kesterite Cu2ZnSnS4, under 16 GPa pressure by HSE => volume strain ε_V -14.34 %
C16H2Br2F10N4 [P-1], at 2 GPa by HSE06+D3 (remark: doubtful: two programs disagree under rVV10) => volume strain ε_V -11.68 %
Ru5CoNi2 [I4/mmm, #139], under 4 GPa pressure by r²SCAN => volume strain ε_V -1.376 %
Pb4Sn2Se5Te [P3m1, #156], under 6 GPa pressure by GGA-PBEsol => volume strain ε_V -8.996 %
Sc2Pt8P [P4/mmm, #123], under 4.5 GPa pressure by r²SCAN => volume strain ε_V -1.906 %
Ti5Ga2N3 [R-3m, #166], under 4 GPa pressure by r²SCAN => volume strain ε_V -2.059 %
Se [R-3m, #166], under 4 GPa pressure by r²SCAN+D3(BJ) => volume strain ε_V -10.62 %
GdNiO2 [P4/mmm, #123], under 8 GPa pressure by GGA-PBEsol => volume strain ε_V -4.164 %
SrTi2HfO6 [P4/mmm, #123], under 4 GPa pressure by r²SCAN => volume strain ε_V -1.935 %
La4RhAu2In [R-3m, #166], under 3 GPa pressure by r²SCAN => volume strain ε_V -3.931 %
Cu2HgSnS4 [I-42m, #121], under 4 GPa pressure by r²SCAN => volume strain ε_V -4.867 %
Ta7Co6 [R-3m, #166], under 6 GPa pressure by r²SCAN => volume strain ε_V -2.312 %
ordered Sn1.5Si1.5C4 [R3m, #160], under 6 GPa pressure by r²SCAN => volume strain ε_V -3.153 %
RbSbV2O6 [I-42m, #121], under 6 GPa pressure by r²SCAN => volume strain ε_V -2.899 %
PtNi3Si2 [P-6m2, #187], under 4.5 GPa pressure by r²SCAN => volume strain ε_V -1.965 %
Ti4RuFe3 [I4/mmm, #139], under 6 GPa pressure by r²SCAN => volume strain ε_V -2.672 %